[PBEsol] Zn5Au2Ir(100) (I4/mmm), slab thickness = 8.0 Å (remark: doubtful: the cells may differ in a second way, such as a distortion that only some of them made, so their differences needn't come from the stated change): work function = 4.2 eV
[r2SCAN+rVV10] Ba4CaZn (P4/mmm), (101) surface, 8.0 Å film: work function = 2.4 eV
[r²SCAN] NiHfAs2 (P4/nmm), (100) surface, 3.8 Å film: work function = 5.3 eV
[LDA] BiCo2O6(11-20) (P-31m), slab thickness = 4.9 Å: work function = 6.4 eV
[PBEsol] RhVAs, (100)-oriented slab, approx. thickness 12 Å, Bi instead of the outermost As: work function = 3.9 eV
[r²SCAN] PdNiGe (P-62m), (10-10) surface, 10.8 Å film: work function = 4.6 eV
[HSE06] Hf2N (Pnnm), (001) surface, 9.6 Å film: work function = 3.1 eV
[PBEsol] ZrY2N3(10-10) (P-3m1), slab thickness = 5.8 Å: work function = 3.1 eV
[HSE06] Pt2Nb3Ta3(10-10) (R32), slab thickness = 4.2 Å: work function = 3.9 eV
[PBEsol] Sn4AgCo2(0001) (R-3m), slab thickness = 9.0 Å: work function = 4.2 eV
[HSE06] NiRu5(10-10) (R32), slab thickness = 5.3 Å: work function = 4.6 eV
[r²SCAN] Ga3Rh(100) (P42/mnm), slab thickness = 9.7 Å: work function = 4.5 eV
[HSE12s] In5Ti2, (100)-oriented slab, approx. thickness 10 Å, Zn instead of the outermost In (remark: doubtful): work function = 3.8 eV
[HSE06] La3AuZn2, (110) film, about 8 Å thick, with Ag for the outermost Au: work function = 3.1 eV
[PBEsol+SOC] IrCo7Ni2 (C2/m), (100) surface, 6.2 Å film: work function = 4.6 eV
[PBEsol] GaCo2Y2(100) (Cmmm), slab thickness = 5.6 Å: work function = 3.6 eV